ZnLaSi (110) surface in I41md, no. 109, 6.0 Å thin film
functional: r²SCAN
γ_surf: 1.14 J m⁻²

Nb2HfSnS8 in P2/m, no. 10, neutral tin on the niobium site (Sn_Nb) (site 1 of 2), supercell size: 24 atoms
functional: rVV10
mean density of states in a window of roughly ±0.4 eV centred on EF: 0.405 states/eV per atom

Ga5In2As6Sb in R3m, no. 160
functional: r²SCAN
lattice parameter a: 4.145 angstrom
c-axis length: 71.23 angstrom

W7CrB8 in C2, no. 5
functional: GGA-PBEsol
formation energy: -0.44 eV per atom

InLa3Ge in Fmmm, no. 69
functional: GGA-PBEsol
atomic volume: 28.6 Å3/atom

CoRuMgSi in F-43m, no. 216, neutral ruthenium on the cobalt site (Ru_Co), supercell size: 32 atoms
functional: HSE
mean density of states in a window of roughly ±0.4 eV centred on EF: 0.288 states/eV per atom

Al3Cu2Ni2 (11-20) surface in R3m, no. 160, 4.0 Å thin film
functional: r2SCAN+rVV10
electron work function: 4.47 eV

ReLi5N4 in Pmmn, no. 59, rhenium-site molybdenum (Mo_Re), sublattice concentration 1/4
functional: optB88-vdW
total spin magnetic moment of the cell: 1 Bohr magnetons
highest spin moment of any atom: 0.348 Bohr magnetons

InCuAu (100) surface in I4mm, no. 107, 8.5 Å thin film
functional: optB88-vdW
calculated bandgap: 0.00 eV

YNiZn11 in P-1, neutral Zn vacancy (next to 2 Ni and 8 Zn), 26-atom cell, from the pure elements
functional: r²SCAN
ΔEf: 1.25 eV

InBiTe3 in P21/m, no. 11, two-dimensional (2D) nanosheet, layer count 2
functional: PET-OMat-S+D3(BJ) (machine-learned potential)
energy of cleavage: 0.26 J m⁻²

Sb6Se6Te2S in Cm, no. 8
functional: MACE-MPA-0+D3(BJ) (machine-learned potential)
Voigt–Reuss–Hill shear modulus: 14.84 GPa
VRH-averaged elastic modulus E: 38.14 GPa
maximum zone-centre phonon frequency ω_max of the modelled cell: 226.4 1/cm
mixing energy relative to Sb2Se2Te and Sb2Se2S in the R3m structure: 5.731 meV per atom
Voigt-Reuss-Hill Poisson ratio ν_VRH: 0.285

IrZr3Hf3Sb2 in P31m, no. 157, neutral zirconium on the hafnium site (Zr_Hf), supercell size: 27 atoms
functional: r2SCAN+SOC
mean density of states in a window of roughly ±0.4 eV centred on EF: 0.680 states/eV per atom

ScYO3 in R3, no. 146, neutral oxygen vacancy (V_O) (site 1 of 2), supercell size: 30 atoms
functional: r2SCANh
calculated largest gap near EF: 3.347 eV
calculated electronic gap between occupied and empty levels: 1.626 eV
experiment: ScYO3 (phase not stated): band gap = 5.8 eV (film, co-sputtered on Ge)

Pt2NiAl3 in R3m, Ga substituting for Al (site 1 of 3), 1 in 12
functional: LAK
remark: doubtful: it includes the strain energy of another functional's geometry
substitutional energy: 0.51 eV

Ga5Ba3 in P63/mmc, no. 194, neutral barium vacancy (V_Ba) (18-fold site), 32-atom cell, Ga-rich growth conditions
functional: GGA-PBEsol
ΔEf: 0.25 eV

BiZrSc (001) surface in P4/nmm, no. 129, 7.9 Å thin film
functional: r²SCAN
mean density of states in a window of roughly ±0.2 eV centred on EF: 0.736 states/eV per atom

Ga2BN3 in Imm2, no. 44, neutral nitrogen vacancy (V_N) (next to 1 B), supercell size: 30 atoms
functional: LDA
remark: doubtful: the moment doesn't fit the electron count, so bands are partly filled on this k-mesh
total spin magnetic moment of the cell: 0.746 Bohr magnetons
highest spin moment of any atom: 0.120 Bohr magnetons

Al5GaAs6 in P-4m2, no. 115
functional: r²SCAN
lattice parameter a: 4.017 angstrom
c-axis length: 17.01 angstrom

SnPd14Sb in P4/mmm, no. 123
functional: SOGGA11
mean density of states in a window of roughly ±0.4 eV centred on EF: 1.085 states/eV per atom

In2PdSr2, (001)-cut slab, ca. 11 Å thick, in the ordered crystal's own setting, outermost In sites occupied by Ga
functional: GGA-PBEsol
average nearest-neighbor distance: 2.811 angstrom
separation of the outermost nuclei along the surface normal: 8.182 angstrom
separation between a replacement atom and the closest atom in the rest of the thin film: 2.469 angstrom

Al2InBAs4 in R3m, no. 160
functional: PET-OMAD-S (machine-learned potential)
softest optical mode frequency at q = 0 (negative if unstable): 41.55 1/cm

Mo5W6Nb (001) surface in Immm, no. 71, 13.4 Å thin film
functional: r²SCAN
electron work function: 4.65 eV

Ga4B2As3Sb3 in P3m1, no. 156
functional: MACE-MPA-0 (machine-learned potential)
bulk modulus: 60 GPa